At the HSE06 level, AgSbSe3 (C2/m) shows a D(E) averaged from about 0.4 eV below to about 0.4 eV above EF of 0.361 states/eV per atom.
According to PBEsol, MnMo5Ru2C4N4 (Cm, No. 8) (middle pair) has a D(E) averaged from about 0.4 eV below to about 0.4 eV above EF of 0.564 states/eV per atom.
At the vdW-DF2 level, a neutral Au monovacancy (V(Au)) in Mg3AuN (Pm-3m, No. 221) (40-atom cell) shows a D(E) averaged from about 0.4 eV below to about 0.4 eV above EF of 0.330 states/eV per atom.
According to PBEsol, Ti5N2 (P-1, No. 2) has a D(E) averaged from about 0.4 eV below to about 0.4 eV above EF of 0.709 states/eV per atom.
At the r2SCAN+D3(BJ) level, AuTeH (P-1, No. 2) shows a D(E) averaged from about 0.4 eV below to about 0.4 eV above EF of 0.107 states/eV per atom.
According to LDA, a neutral Si-on-C antisite in SnSi4C (Imm2) (30-atom cell) has a D(E) averaged from about 0.4 eV below to about 0.4 eV above EF of 0.127 states/eV per atom.
At the r2SCAN+SOC level, a substitutional Br impurity at the Te site (Br(Te)) in PdTeI (P42/mmc, No. 131) (1 in 8) shows a D(E) averaged from about 0.4 eV below to about 0.4 eV above EF of 0.451 states/eV per atom.
At the PBEsol level, VTa3NbC5 (R3m, No. 160) shows a D(E) averaged from about 0.4 eV below to about 0.4 eV above EF of 0.379 states/eV per atom, a shear modulus (VRH average) of 223.7 GPa, a VRH Young's modulus of 547.9 GPa, an elastic stiffness constant C11 of 618.3 GPa, an elastic stiffness constant C12 of 167.2 GPa and an elastic stiffness constant C13 of 212.4 GPa.
According to PBEsol, a neutral Pt monovacancy (V(Pt)) in La2PtSi2 (C2/m, No. 12) (30-atom cell) has a D(E) averaged from about 0.4 eV below to about 0.4 eV above EF of 0.694 states/eV per atom.
According to r2SCAN, a neutral interstitial N atom (N(i)) in TaNb6In (Pm-3, No. 200) (32-atom cell) has a D(E) averaged from about 0.4 eV below to about 0.4 eV above EF of 0.825 states/eV per atom.
According to PBEsol, a substitutional Sc impurity at the Fe site (Sc(Fe)) in alpha-FeSi2 (25% Sc) has a D(E) averaged from about 0.4 eV below to about 0.4 eV above EF of 0.612 states/eV per atom, a spin polarization near the Fermi level of 22.42 %, a net magnetic moment of the simulation cell (spin only) of 3.562 μB and a highest spin magnetic moment among all atomic sites of 1.021 μB.
At the r2SCAN level, NiCu8 (I4/mmm, No. 139) shows a D(E) averaged from about 0.4 eV below to about 0.4 eV above EF of 0.339 states/eV per atom.
According to AM05, a substitutional Zn impurity at the Al site (Zn(Al)) (site 2 of 5) in ordered In1.5Al2.5N3P (P3m1, No. 156) (1 in 15) has a D(E) averaged from about 0.4 eV below to about 0.4 eV above EF of 0.075 states/eV per atom.
At the AM05 level, a neutral Ti monovacancy (V(Ti)) in MgTiPd (P4/nmm, No. 129) (54-atom cell) shows a D(E) averaged from about 0.4 eV below to about 0.4 eV above EF of 0.673 states/eV per atom.
At the HSE06 level, Ti4Ir2Ru (P-1, No. 2) (remark: doubtful: the average over energy may be far from the value at the Fermi level itself, and can even change the other way) shows a D(E) averaged from about 0.4 eV below to about 0.4 eV above EF of 0.348 states/eV per atom.
According to r2SCAN-L, Y4P3Se (I4/mmm) has a D(E) averaged from about 0.4 eV below to about 0.4 eV above EF of 0.232 states/eV per atom.
At the HSE06 level, a substitutional Sn impurity at the Zr site (Sn(Zr)) in YZr2N3 (P-3m1, No. 164) (1 in 8) shows a D(E) averaged from about 0.4 eV below to about 0.4 eV above EF of 0.216 states/eV per atom.
According to r2SCAN, Ca2PtPd3Al4 (P-4m2, No. 115) has a D(E) averaged from about 0.4 eV below to about 0.4 eV above EF of 0.456 states/eV per atom.
At the TM level, a neutral Pd monovacancy (V(Pd)) (next to 3 La and 6 Sn) in LaPdSn (P31m, No. 157) (27-atom cell) shows a D(E) averaged from about 0.4 eV below to about 0.4 eV above EF of 0.496 states/eV per atom.
According to HSE06, a substitutional Sb impurity at the Si site (Sb(Si)) (site 2 of 5) in ordered W0.6Mo0.4Si2 (I4/mmm, No. 139) (2.5% Sb) has a D(E) averaged from about 0.4 eV below to about 0.4 eV above EF of 0.077 states/eV per atom.
At the HSE06 level, V3Co (Pm-3n, No. 223) shows a D(E) averaged from about 0.4 eV below to about 0.4 eV above EF of 0.549 states/eV per atom.
At the rVV10 level, a neutral Sr vacancy in Sr2Pd4Ga3Al (P-4m2) (40-atom cell) shows a D(E) averaged from about 0.4 eV below to about 0.4 eV above EF of 0.513 states/eV per atom.
At the PBEsol level, a substitutional vanadium impurity at the Ir site in L12 TiIr3 (1 in 24) shows a D(E) averaged from about 0.4 eV below to about 0.4 eV above EF of 0.751 states/eV per atom.
According to PBEsol, Ba5RhAu2 (Pbam, No. 55) has a D(E) averaged from about 0.4 eV below to about 0.4 eV above EF of 0.671 states/eV per atom, a shear modulus (VRH average) of 10.51 GPa, a VRH Young's modulus of 27.60 GPa, a VRH Poisson's ratio of 0.312, a speed of sound (longitudinal, polycrystalline) of 2.343 km s⁻¹ and an isotropic aggregate VS of 1.223 km s⁻¹.
According to LDA, a substitutional Te impurity at the Sb site (Te(Sb)) (site 3 of 3) in ordered InAs0.375Sb0.625 (P-1, No. 2) (10% Te) has a D(E) averaged from about 0.4 eV below to about 0.4 eV above EF of 0.516 states/eV per atom.
At the LDA level, Au2Zn2In (P4/mbm, No. 127) shows a D(E) averaged from about 0.4 eV below to about 0.4 eV above EF of 0.295 states/eV per atom.
At the r2SCAN+SOC level, a substitutional Sn impurity at the Mg site (Sn(Mg)) in Mg3La4 (Cmmm, No. 65) (1 in 12) shows a D(E) averaged from about 0.4 eV below to about 0.4 eV above EF of 1.263 states/eV per atom.
According to PBEsol, a substitutional Sb impurity at the Te site (Sb(Te)) in Cu3NiTe4 (P-43m, No. 215) (1 in 16) has a D(E) averaged from about 0.4 eV below to about 0.4 eV above EF of 0.671 states/eV per atom.
According to r2SCAN-L, a neutral Cu vacancy (next to 2 In and 6 Sn) in AuCuInSn3 (P3m1) (36-atom cell) has a D(E) averaged from about 0.4 eV below to about 0.4 eV above EF of 0.420 states/eV per atom.
According to LDA, Co substituting for Ir in IrSn2 (Fm-3m) (1 in 8) has a D(E) averaged from about 0.4 eV below to about 0.4 eV above EF of 0.484 states/eV per atom.
At the r2SCAN+rVV10 level, a neutral N monovacancy (V(N)) (next to 4 Ti and 2 Zr) in ordered Hf0.25Zr0.75TiN (Pm, No. 6) (24-atom cell) shows a D(E) averaged from about 0.4 eV below to about 0.4 eV above EF of 0.571 states/eV per atom.
According to BEEF-vdW, Ca4CuNi (Pmn21) has a D(E) averaged from about 0.4 eV below to about 0.4 eV above EF of 0.760 states/eV per atom.